Calculated properties

Q: What does r2SCAN give for TaNb6WC4 (P3m1) (at 2 GPa)?
A: The volume per atom is 13.7 A^3/atom.

Q: What does SevenNet-l3i5 (machine-learned potential) give for LaRuPtSi2 (P4/nmm, tetragonal) (remark: without LO-TO splitting)?
A: The highest-frequency Γ mode without LO–TO splitting is 336 cm^-1.

Task: estimate the PBEsol result for L21 GdAg2In.
Answer: density of states N(E) averaged over approximately EF ± 0.2 eV 0.409 states/eV per atom, average band velocity magnitude at EF 6.367 10⁵ m/s, spin polarization near EF -24.74 % and highest spin moment of any atom 7.019 Bohr magnetons

Q: What does HSE06 give for Cd3SnS3Te (Amm2, orthorhombic)?
A: The density of states N(E) averaged over approximately EF ± 0.2 eV is 0.080 states/eV per atom.

Task: estimate the PET-OMat-S (machine-learned potential) result for ordered Sn0.5Ge0.5Pb4 (Imm2, orthorhombic).
Answer: volume per atom 40.6 A^3/atom

Task: estimate the CAM-B3LYP result for Ga2TeSe4 (I4/m, tetragonal).
Answer: calculated minimum direct band gap 5.057 eV

Task: estimate the HSE06+D3 result for C16H4Br4N4 (P-1, triclinic) ((100)-plane biaxial strain: +2.4%).
Answer: volume per atom 14.6 A^3/atom

Q: What does r2SCAN+D4 give for C12H12S4 (P21/c) (at 1 GPa)?
A: The mh* (harmonic average over directions) is 0.766 m0.

Task: estimate the HSE06 result for Cs2BaTe2 (Ibam, orthorhombic) (keeping the Cs2PbTe2 lattice).
Answer: calculated bandgap energy 3.04 eV

Q: What does r2SCAN give for Pd5Ag2Te (I4mm, tetragonal) (+1.2% uniaxial strain parallel to [001])?
A: The volume per atom is 16.6 A^3/atom.

Q: What does SCAN+rVV10 give for RbYbO2 (R-3m, rhombohedral) (remark: doubtful)?
A: The mh* (harmonic average over directions) is 0.957 m0.

Q: What does PBEsol give for Mo3CrN4 (R-3m, rhombohedral)?
A: The volume per atom is 9.5 A^3/atom.